Calculated properties

trigonal Sn$_2$PtS$_5$Se [#156] by r2SCAN+rVV10 (remark: without LO-TO splitting) -> highest zone-center phonon 358 cm-1
tetragonal ordered Mg$_{0.5}$Hg$_{0.5}$Se [#115] by DFT-HSE06 -> volume 27.8 Å³/atom
orthorhombic Ba$_2$CaF$_6$ [#71] by r2SCAN50 -> computed band gap 12.26 eV
monoclinic ordered Mg$_{0.5}$Hg$_{0.5}$Se$_{0.25}$S$_{0.75}$ [#6] by PBEsol+D3(BJ) (remark: doubtful: it includes the strain energy of another functional's geometry) -> energy of mixing from MgHgSe2 and MgHgS2 in the Pmn21 structure 14.40 meV/atom
B2 CoAl [Pm-3m], +3% biaxial strain in the (111) plane, other dimensions held by AM05 (remark: without LO-TO splitting) -> highest zone-center phonon 340 cm-1
wurtzite CdTe [#186], +3% shear strain between [11-20] and [1-100] by PET-OMat-S (machine-learned potential) -> energy relative to the unstrained cell 1.225 meV/atom, shear stress 0.358 GPa
monoclinic MgRuO$_4$Cl [#12] by SevenNet-l3i5 (machine-learned potential) -> volume 19.0 Å³/atom
trigonal GeSn$_2$ [#156], +1.5% uniaxial strain along [0001] by SevenNet-0 (machine-learned potential) (remark: without LO-TO splitting) -> highest zone-center phonon 203 cm-1
orthorhombic MgCdZn$_4$Se$_6$ [#25] by DFT-PBEsol -> bulk modulus 59 GPa
monoclinic YHOSe [#11], -3% biaxial strain in the (001) plane by DFT-HSE06 -> longest distance from Se to its first shell of neighbours 2.996 Å, strain normal to the (001) plane 2.668 %
tetragonal BaPt$_2$As$_2$ [#139] by DFT-PBEsol -> formation energy -0.76 eV/atom
tetragonal ordered CaS$_{0.75}$Se$_{0.25}$ [#123], at 1.5 GPa by HISS -> computed smallest direct gap 3.646 eV